Computed values

tetragonal Cs4SnTe4 in No. 121 by AFQMC on the volume (against r2SCAN+rVV10) → volume correction ΔV/V from AFQMC -0.5 %
GaGeO3 in P-31m by AFQMC on the volume (against r2SCAN) → volume correction ΔV/V from AFQMC -0.1 %
rhombohedral MgW2MoN6 in No. 160 by AFQMC on the volume (against r2SCAN) → volume correction ΔV/V from AFQMC -0.2 %
tetragonal Y2BeO4 in No. 139 by AFQMC on the volume (against r2SCAN) → volume correction ΔV/V from AFQMC -0.1 %
perovskite YGaO3 in No. 62 by AFQMC on the volume (against r2SCAN) → volume correction ΔV/V from AFQMC 0.0 %
tetragonal Lu2BeO4 in No. 139 by AFQMC on the volume (against r2SCAN) → volume correction ΔV/V from AFQMC 2.1 %